| Formula | Symmetry | System | Functional | Remark | Apparent charge-carrier density from the modulus of the mean Hall constant at 295 K [×10²² cm⁻³] | Ratio of Hall mobility to mean free path (in nm) at 295 K [cm² V⁻¹ s⁻¹] |
|---|---|---|---|---|---|---|
| Hf2Ge | I4/mcm | r²SCAN geometry | HSE06 + Boltzmann transport with a constant mean free path | the same calculation in r2SCAN missed its lab check; so anisotropic that a polycrystal's value can lie far from the mean | 1.18 | 2.66 |
| LuTl3 | Pm-3m | r²SCAN geometry | r2SCAN+SOC + Boltzmann transport with a constant mean free path | the same calculation in r2SCAN missed its lab check | 51.7 | 0.0986 |
| LuOs2 | P63/mmc | r2SCAN structure | LAK + Boltzmann transport with a constant mean free path | the same calculation in r2SCAN missed its lab check; so anisotropic that a polycrystal's value can lie far from the mean | 3.74 | 1.54 |
| Pd16S7 | I-43m | r²SCAN geometry | r2SCAN+SOC + Boltzmann transport with a constant mean free path | the same calculation in r2SCAN missed its lab check | 2.02 | 1.04 |